DFT results

When cubic Ni-Rh-Al compound NiRh3Al8 in #221 is calculated with hybrid DFT (HSE06), the E_form is -0.73 eV atom⁻¹.
When tetragonal Ru-Rh-Zn compound RuRh2Zn in #123 is calculated with SCAN, the E_form is -0.16 eV atom⁻¹.